1. reduced-density amorphous InGaZnO4 (ρ = 5.24 g cm⁻³), O atom (bonded to 1 In, 1 Ga and 2 Zn; 2.68 Å from the defect) at an O vacancy (charge +2; the missing O was bonded to 1 In, 2 Ga and 1 Zn; nearest metals Ga at 1.9 Å, Ga at 2.0 Å, Zn at 2.1 Å, In at 2.5 Å and Zn at 3.7 Å): HSE06 on r2SCAN geometries (remark: such values missed their lab check; a learned potential made the glass; includes a lasting rearrangement of the glass) ¹⁷O C_Q 2.38 MHz
2. gaseous Hf(OH)2: PBE0-D3(BJ) magnitude of the dipole moment 2.17 D, highest occupied molecular orbital (HOMO) energy -4.93 eV, calculated HOMO/LUMO gap, ΔEH-L 3.44 eV, ZPE 66.0 kJ mol⁻¹, S°(298 K) 303 J/(mol K), harmonic vibrational frequency of the most intense IR band 4008 1/cm
3. reaction of Si(NH2)3-NHSi(NH2)3 (SiN cluster model) with liquid water to break the Si-N bond, associative mechanism, in pure water, 3 extra water molecules treated explicitly: ωB97M-V/C-PCM//B3LYP-D4 (remark: this method missed its lab check) Gibbs free energy of the reactant complex relative to the separated reactants at 25 °C 18.8 kJ mol⁻¹, Gibbs free energy of the first transition state (Si-O bond formation) relative to the separated reactants at 25 °C 76.1 kJ mol⁻¹, ΔG of the first intermediate (adduct) vs. separated reactants at 25 °C 8.1 kJ mol⁻¹, Gibbs energy ΔG at 25 °C of transition state 2 (2 hydrogen transfers) referenced to infinitely separated reactants 44.4 kJ mol⁻¹, G_rel of intermediate 2 (adduct, 25 °C, reference: reactants at infinite separation) 24.9 kJ mol⁻¹, free energy of the third transition state (Si-N bond breaking) with respect to the isolated reactants at 25 °C 43.3 kJ mol⁻¹
4. aqueous cleavage of the B-N bond of B(OH)2-NHBH2 (a cluster model of boron nitride) by F⁻, with 3 extra explicit water molecules and 1 M etchant, via an associative route: DLPNO-CCSD(T)/CBS//B3LYP-D4 plus ωB97M-V/SMD solvation (remark: this method missed its lab check) ΔG‡ at 25 °C (maximum rise in G from the reactants or any prior minimum) 119.1 kJ mol⁻¹, log10 of the per-bond transition state theory rate in s⁻¹ at 25 °C in 1 M etchant -8.1
5. solid Zr(C5H5)2(Me)Cl, molecular crystal, P21/c, Z = 4 (primitive cell), ordered model of the disordered structure: r2SCAN+rVV10//rev-vdW-DF2 (remark: the same calculation in rev-vdW-DF2 missed its lab check on differences between like compounds) electronic energy change on sublimation (no vibrational terms) 107.5 kJ mol⁻¹, latent heat of sublimation at 298 K, estimated by subtracting 2RT from the static energy 102.5 kJ mol⁻¹
6. a shorted capacitor of polar (Pca21) Hf0.5Zr0.5O2 (001) between Ti-ended TiN(111) electrodes, 8 cation planes thick, ordered alloy, rock-salt TiN strained to fit the film, abrupt single-domain model, polarization counted from cubic fluorite, with Ti in place of all the outermost cations at its top interface: r2SCAN+rVV10 (remark: not checked against measurements; sensitive to spin) shift in the average of the top and bottom electron barriers on switching the polarization from down to up -0.11 eV
7. the reaction SiH3OC(CF3)(CHC(CF3)(O))* → SiH2OC(CF3)(CHC(CF3)(O))* + H* on Ir(111): optB88-vdW//rev-vdW-DF2 (remark: not checked against measurements; a pose with a barely broken bond is lower) ΔEr (each adsorbed species calculated separately) -2.98 eV
8. sinoite (Si2N2O), nitrogen monovacancy, total spin moment of 0 μB in the +1 charge state and 1 μB in the 0 charge state: HSE06 (remark: the same atoms are lower as another defect; from an extrapolated curve; such barriers missed their lab check, and real ones can be far lower) classical thermal barrier for electron capture from the 1D configuration-coordinate model, starting charge state +1 0.80 eV
9. gas-phase ligand exchange Pt(MeCp)(CH3)3 + SiH3N(CH3)2 → Pt(N(CH3)2)(MeCp)(CH3)2 + SiH3CH3: ωB97M-V//ωB97X-D3(BJ) (remark: not checked against measurements) enthalpy change from reactants to products at 298 K 71.3 kJ mol⁻¹, reaction free energy ΔG at 100 °C and 1 bar 87.9 kJ mol⁻¹, reaction free energy ΔG at 200 °C and 1 bar 91.5 kJ mol⁻¹, reaction free energy ΔG at 300 °C and 1 bar 94.8 kJ mol⁻¹, reaction free energy ΔG at 400 °C and 1 bar 98.0 kJ mol⁻¹
10. gas-phase oxidative addition of H2O to NiCl2 to form NiH(OH)Cl2: ωB97X-D3(BJ) Hirshfeld atomic charge on nickel in reactant 1 0.41 e, separation between the O and H atoms of the second reactant's reacting bond 0.96 Å, Mayer's bond order for the reacting oxygen-hydrogen bond in the second-listed reactant 1.00, Hirshfeld charge on O in the second reactant -0.33 e
11. rutile TiO2, stress-free, space group P42/mnm: r2SCAN+rVV10 (remark: not checked against measurements) mean Ti–X distance (X = bonded atom) 1.954 Å, shortest Ti–ligand distance 1.945 Å, effective coordination number (ECoN) of Ti 6, maximum displacement of titanium atoms from their ideal sites 0.00 Å, maximum displacement of oxygen atoms from their ideal sites 0.00 Å
12. AlN:Ca,O (rock salt, Ca cation fraction 8.33%, O anion fraction 8.33%), unstressed, disorder represented by a single Al44Ca4N44O4 quasirandom cell: HSE06 on r2SCAN+rVV10 geometries (remark: not checked against measurements) valence-band-edge shift from the wurtzite phase, referenced to the anions 0.35 eV, CBO with respect to the wurtzite phase (anion-aligned, positive if higher than in wurtzite) 0.96 eV
13. YAG (Y3Al5O12), interstitial carbon atom: r²SCAN (remark: this charge state isn't settled) shortest C–O bond length, q = 0 1.31 Å
14. clean NiSi(010) (Pnma setting, b the shortest axis), Cl atom (bonded to Al, and to Ni of the surface) of intact adsorbed AlCl3, at a coverage of 0.89/nm²: r2SCAN ΔSCF on r2SCAN+rVV10 geometries (remark: not checked against measurements; the thin slab distorts; the surface is metastable, as it has a lower form) Cl 2p3/2 CLS vs. Al-bonded Cl in gas-phase AlCl3 (WF of the adsorbate-free surface added) -2.72 eV, Cl 2p3/2 initial-state shift vs. Al-bound Cl in AlCl3(g), adsorbate-free surface work function added -0.03 eV, Cl 2p3/2 core-level shift minus its initial-state part, both relative to Cl bonded to Al in gas-phase AlCl3 and with the adsorbate-free surface work function added -2.69 eV
15. single gas-phase pair of neutral H and Kr atoms, CM-frame energies, classical scattering off the repulsive wall of the lowest electronic state found: scalar-relativistic r2SCAN (remark: not checked against measurements) transport cross section at 100 eV 1.01 Å², transport cross section at 300 eV 0.433 Å², transport cross section at 1000 eV 0.146 Å², transport cross section at 3000 eV 0.0465 Å²
16. In-Ga-Zn oxide (amorphous, 3:1:2 metal atomic ratio), In atom (with a share of the trapped electrons; neighbours O at 2.11, 2.17 and 2.30 Å; nearest metal In at 2.82 Å; 3.38 Å from the defect) at interstitial H (charge -1; as a hydroxyl; nearest metals Zn at 2.2 Å, In at 2.5 Å, In at 2.7 Å, Ga at 3.3 Å and Ga at 3.3 Å): HSE06 on r2SCAN geometries (remark: such values missed their lab check, which had only other elements; a learned potential made the glass; the structure isn't a minimum in HSE06; it may ionize in a larger cell; metals trap two of the electrons, and in HSE06 such forms are almost never as stable as charge +1; includes a lasting rearrangement of the glass) C_Q (e²qQ/h) of ¹¹⁵In 341 MHz, quadrupolar asymmetry parameter ηQ 0.85
17. Ni2Al3 (P-3m1), O trapped at a vacancy of Al, the lowest of the inequivalent Al sites, O next to 3 Al, one Ni atom moved from its own site to a site of Al: r²SCAN (remark: not checked against measurements; includes the vacancy's move to another kind of site) interstitial O–vacancy binding energy without zero-point correction (positive = attractive) 0.77 eV, vacancy trapping energy of interstitial oxygen with zero-point correction (positive when trapping is favorable) 0.76 eV
18. free-standing HfO2 slab (parent phase: monoclinic P21/c, orientation: (001), cation layers: 6), 2×1 cell, bare, doped with 1 Al for Hf and 1 interstitial H per 53 Å² cell, dopants in the second cation layer: r2SCAN on r2SCAN+rVV10 geometries (remark: not checked against measurements) solution energy E_sol of Al from corundum and H2O, with release of monoclinic HfO2 0.563 eV per Al, vacuum-level offset of the doped film minus that of the undoped film (dopant-side face relative to the opposite face) -0.26 eV
19. Rh(CH2CHCCH2)_ads → Rh_ads + CH2CHCCH2_ads on rhodium (111): harmonic transition-state theory on r2SCAN+rVV10//rev-vdW-DF2 (remark: the same calculation in rev-vdW-DF2 missed its lab check on barriers; the saddle has no imaginary mode on a rigid slab; the slab's lower magnetic state isn't used) base-10 logarithm of the forward reaction rate constant in s⁻¹ at 200 °C 9.0, base-10 logarithm of the forward reaction rate constant in s⁻¹ at 300 °C 9.6, base-10 logarithm of the forward reaction rate constant in s⁻¹ at 400 °C 10.1, log10 of the reverse rate constant in s⁻¹ at 300 °C, per site at unit coverages 11.8
20. gas-phase reaction SiCl(CH3)3 + cyclo[CH2SiH2CH2SiH2] → Si(CH3)3(CH2SiH2CH2SiH2Cl), second reactant: a molecular model of a carbosilane ring of two Si; surface modeled: a low-k organosilicate: r2SCAN-D4//ωB97X-D3(BJ) (remark: not checked against measurements) enthalpy change from reactants to products at 298 K -74.6 kJ mol⁻¹
21. tetragonal YC2 (I4/mmm, No. 139), (110) single crystal, in-plane transport perpendicular to [1-11], fully diffuse surface scattering (p = 0): r2SCAN + a Boltzmann size-effect model (remark: not checked against measurements; its bulk resistivity comes from a calculation that missed its lab check) electrical resistivity at T = 295 K for a square cross-section interconnect line with 5 nm width 34.2 μΩ-cm, electrical resistivity at T = 295 K for a square cross-section interconnect line with 10 nm width 24.1 μΩ-cm, electrical resistivity at T = 295 K for a square cross-section interconnect line with 20 nm width 19.0 μΩ-cm
22. gas-phase dissociative ionization e⁻ + MePO3H2 → CH2P(O)(OH)2 + H⁺ + 2 e⁻, parent molecule: methylphosphonic acid: CCSD(T)//ωB97X-D3(BJ) (remark: not checked against measurements) thermodynamic energy threshold E_thr at 0 K 18.01 eV
23. quartz (SiO2) (P3221, No. 154), complex formed by an aluminum-for-silicon substitution and an interstitial copper atom, charge +1, spin 1/2, about C1 symmetry, nucleus: Si with 4 O at 1.59 to 1.64 Å, 2.8 Å from the atom with the most spin: HSE06 (remark: the isotropic part lacks core polarization) ²⁹Si principal hyperfine coupling constant (smallest in magnitude) 1.81 MHz, intermediate-magnitude principal value of the ²⁹Si hyperfine tensor 2.73 MHz, largest-magnitude principal component of A(²⁹Si) 3.90 MHz
24. substrate-free ZrO2 film with a thickness of 2 cation layers, cut parallel to the (010) plane of the polar Pca21 crystal, polar c axis, bare surfaces: HSE06 on r2SCAN+rVV10 geometries (remark: not checked against measurements; the film left that phase as it relaxed, and what it became depends on the search) slab energy in excess of the bulk crystal divided by the total area of both surfaces 1.160 J/m^2, energy measured from that of the bulk P21/c monoclinic structure 1033.1 meV per cation, magnitude of the vacuum potential step across the slab 0.00 eV
25. 8-formula-unit CaTiO3 perovskite supercell with 6 Sn substituted for Ti, single-domain crystal at 0 K modeled by one zero-stress SQS, strain held fixed, space group P21, pseudocubic lattice constants a ≤ b ≤ c: r2SCAN+rVV10 with PBEsol's Born charges and ε∞ (remark: this method missed its lab check; r2SCAN+rVV10 overestimates undoped CaTiO3's permittivity) average total (electronic + ionic) dielectric constant 21.8, zero-frequency relative permittivity along a 26.3, εb(0) 19.4, εc(0) 19.8
26. process H2O + GeH2(OH)(SiH3) → GeH2(OH)2 + SiH4 in the aqueous phase, un-ionized molecules at 1 M in pure water, without explicit solvation: r2SCAN-D4/SMD//B3LYP-D4 (remark: checked against only a few measurements) ΔG_rxn at 25 °C -33.7 kJ mol⁻¹
27. TaC (Fm-3m, No. 225), interstitial fluorine atom, lowest-energy site, F kicks out C and occupies its site, F coordinated by 6 Ta and 4 C, host C displaced off-lattice, F referenced to HF with H2 as by-product: r²SCAN (remark: not checked against measurements) solution energy E_sol excluding zero-point energy 5.39 eV, dissolution energy including zero-point vibrational energy 5.33 eV
28. ordered Hf0.5Zr0.5O2 (Pc, No. 7), complex formed by a native oxygen interstitial and a native oxygen interstitial, polar orthorhombic phase, Hf and Zr in alternate (001) planes, charge +2, on the O site with 2 Hf at 2.04 to 2.13 Å and 1 Zr at 2.17 Å and the O site with 2 Zr at 2.04 to 2.16 Å and 1 Hf at 2.13 Å, atom: Zr with 8 O at 2.08 to 2.39 Å, 2.4 Å from the defect: r2SCAN ΔSCF (remark: such values missed their lab check, which had only other elements) Zr 3d binding energy shift with respect to the pristine bulk 0.44 eV, initial-state contribution to the Zr 3d core-level shift relative to the perfect crystal 0.48 eV, screening contribution to the Zr 3d binding-energy shift with respect to the pristine crystal -0.04 eV
29. surface step Al(CH3)* + H* → Al* + CH4* on the Al/Ir-terminated IrAl(110) surface: rev-vdW-DF2 (remark: this method puts whole depositions too far uphill) ΔEr (each adsorbed species calculated separately) 0.91 eV
30. single gas-phase pair of neutral Ar and Ca atoms, spin-polarized (unrestricted), lowest state found: scalar-relativistic r2SCAN difference between the numbers of majority- and minority-spin electrons at 2.6 Å 0.00, difference between the numbers of majority- and minority-spin electrons at 2.8 Å 0.00, difference between the numbers of majority- and minority-spin electrons at 3 Å 0.00, difference between the numbers of majority- and minority-spin electrons at 3.25 Å 0.00, difference between the numbers of majority- and minority-spin electrons at 3.5 Å 0.00, difference between the numbers of majority- and minority-spin electrons at 3.75 Å 0.00
31. near-interface Ge dangling bond with three Ge back-bonds at GeO2/Ge(111), at a depth of 1.0 Å in the Ge from interface 1: HSE06 (remark: one site in one model) spin-only total magnetic moment of the supercell, charge state 0 1 Bohr magnetons, nearest-neighbor distance of the Ge atom, to Ge, charge state 0 2.427 Å, IAO-based partial atomic charge on Ge at total charge 0 0.07 e, max. Hirshfeld spin per atom (Ge, q = 0) 0.52 Bohr magnetons
32. sp²-bonded a-BN, one Kr atom, at the migration bottleneck of one glass model, inside a ring with 9 B and 9 N members, centred 2.07 Å from the nearest atom before gas insertion, tightest contact 2.60 Å from guest Kr to host N: r2SCAN+rVV10 (remark: not checked against measurements; the glass is a bond-switching model; bonds of the glass change) bottleneck energy of the easiest permeation path through the glass, relative to the permeant in vacuum 2.08 eV, Ea for diffusion (highest transition state on the easiest route through the glass vs. the most stable site) 2.05 eV, zero-point vibrational energy correction to the permeation barrier height 0.02 eV